Simulation summary

* Rb2TeSe2 (Cmc21): DFT-PBEsol orientationally averaged effective hole mass (harmonic average) 0.492 m_0, isotropic shear modulus μ (Hill approximation) 11.85 GPa, Hill Young's modulus E_H 29.39 GPa, isotropic Poisson ratio (VRH) 0.239, aggregate compressional wave velocity V_P 2.753 km s⁻¹, aggregate shear-wave velocity V_S 1.611 km s⁻¹
* Cd₂SnS₄ (I-42m): DFT (r2SCAN) orientationally averaged effective hole mass (harmonic average) 1.100 m_0
* Ba₂ThAg₂Se₅ (C2/m): DFT-PBEsol orientationally averaged effective hole mass (harmonic average) 0.479 m_0, isotropic shear modulus μ (Hill approximation) 19.38 GPa, Hill Young's modulus E_H 50.62 GPa, isotropic Poisson ratio (VRH) 0.306, aggregate compressional wave velocity V_P 3.214 km s⁻¹
* CuHg2AlS4 (I-4): SCAN orientationally averaged effective hole mass (harmonic average) 0.298 m_0
* ZrGe3O8 (P2): SCAN (remark: doubtful) orientationally averaged effective hole mass (harmonic average) 2.266 m_0
* SrPtH4 (Immm): GLLB-SC orientationally averaged effective hole mass (harmonic average) 0.691 m_0
* Sb₂TaVO₈ (Cm): DFT-PBEsol orientationally averaged effective hole mass (harmonic average) 4.341 m_0
* AgZnAsO4 (I-4): TASK (remark: doubtful) orientationally averaged effective hole mass (harmonic average) 2.318 m_0
* Ta₂NbVO₁₀ (P-4m2): DFT-PBEsol (remark: doubtful) orientationally averaged effective hole mass (harmonic average) 1.618 m_0
* CsRb₂Na₁₅As₆ (P31m): TASK orientationally averaged effective hole mass (harmonic average) 0.978 m_0, median optical transition energy 4.761 eV
* Nb2FeNiSn2 (I-42d): DFT-PBEsol orientationally averaged effective hole mass (harmonic average) 2.444 m_0, isotropic shear modulus μ (Hill approximation) 80.05 GPa, Hill Young's modulus E_H 207.1 GPa, elastic stiffness coefficient c11 301.9 GPa, elastic stiffness coefficient c12 98.69 GPa, elastic stiffness coefficient c13 98.96 GPa
* ordered Ba₁.₅Sr₀.₅SnO₄ (Amm2): PBEsol+D3 (remark: doubtful) orientationally averaged effective hole mass (harmonic average) 1.373 m_0
* YAgSnPbS4 (P2/m): DFT-PBEsol (remark: doubtful) orientationally averaged effective hole mass (harmonic average) 0.263 m_0
* ordered PbSnSeS₀.₅Te₀.₅ (Amm2): DFT (LDA) (remark: doubtful: the gap is so narrow that the bands may be inverted) orientationally averaged effective hole mass (harmonic average) 0.153 m_0
* Y₃AlInN₅ (Imm2): DFT (r2SCAN) orientationally averaged effective hole mass (harmonic average) 0.524 m_0, highest Γ-point phonon frequency of the simulation cell 650.8 1/cm
* MgZn₂V₂O₈ (C2/m): r²SCAN+D3(BJ)-ATM orientationally averaged effective hole mass (harmonic average) 1.460 m_0, highest Γ-point phonon frequency of the simulation cell 868.1 1/cm, mixing energy relative to Mg₃V₂O₈ and Zn₃V₂O₈ in the R-3m structure -1.515 meV atom⁻¹